Computed values

Q: What does HSE06 on r2SCAN geometries give for an In atom (bonded to 6 O; 3.41 Å from the defect) at an O vacancy holding one H (charge +1; as H on metal; the missing O was bonded to 1 In and 3 Ga; nearest metals Ga at 2.0 Å, Ga at 2.3 Å, Ga at 2.4 Å, In at 2.5 Å and Ga at 3.7 Å) in InGaZnO4 in the amorphous state (remark: such values missed their lab check, which had only other elements; a learned potential made the glass; the sign means little, as η is near 1)?
A: The quadrupole coupling C_Q of ¹¹⁵In is 184 MHz.